Calculated properties

monoclinic hafnia, Hf-site vacancy paired with a W substitutional on Hf, charge -3, spin 1/2, about C1 symmetry, nucleus: O with 1 W at 1.96 Å and 2 Hf at 2.09 to 2.15 Å, 1.96 Å from the atom with the most spin
functional: PBEsol on HSE06 geometries
isotropic part of the ¹⁷O hyperfine tensor: 0.31 MHz
A_dip(¹⁷O) (A∥ = A_iso + 2A_dip): -5.41 MHz
nuclear quadrupole coupling constant of ¹⁷O: -2.62 MHz
spin density integrated over the atom's Voronoi cell: 0.049 electrons

thermal ALD of CuAl2 on Al/Cu-terminated θ-CuAl2(101) from Cu(hfac)(vtms), then Al(CH3)3, doses: 10 Pa for 2 s then 100 Pa for 10 s, with 5 s purges, hfac: hexafluoroacetylacetonate, vtms: vinyltrimethylsilane, SiC5H12
functional: a mean-field microkinetic model on optB88-vdW//rev-vdW-DF2 (worse than guessing on published processes)
remark: this model missed its lab check; the precursor already loosens a ligand as it lands; the model has no sink for the precursor's carbon, so any that stays limits growth; saturation is unsure, as dense layers rebuild the surface; no growth of CuAl2, with solid C favoured; that may be false, as this functional puts deposition too far uphill; the co-reactant alone keeps depositing its own metal
net growth per cycle (GPC) of Al at 300 °C: 0.00 atoms/nm²
net growth per cycle (GPC) of Cu at 300 °C: 0.00 atoms/nm²
net growth per cycle (GPC) of Al at 400 °C: 0.00 atoms/nm²
net growth per cycle (GPC) of Cu at 400 °C: 0.00 atoms/nm²